Computed values

DFT-r2SCAN gives Ru3RhCo5 in Fmm2, no. 42 an average nearest-neighbor distance around Ru (CN = 12) of 2.603 Å.
DFT-PBEsol predicts that Ru3Ir8 in C2/m has an average nearest-neighbor distance around Ru (CN = 12) of 2.694 Å.
DFT-r2SCAN predicts that HfNi2Ru4Zn in Amm2, no. 38 has an average nearest-neighbor distance around Ru (CN = 12) of 2.683 Å.
DFT-r2SCAN predicts that Ti2Ta2Co3RuAl8 in Fmm2 has an average nearest-neighbor distance around Ru (CN = 12) of 2.628 Å.
DFT-PBEsol gives Co8Fe5RuNi2 in Fmm2, no. 42 an average nearest-neighbor distance around Ru (CN = 12) of 2.492 Å.
DFT-PBEsol predicts that Ru5PtAg4Cu4 in P-1, no. 2 has an average nearest-neighbor distance around Ru (CN = 12) of 2.669 Å.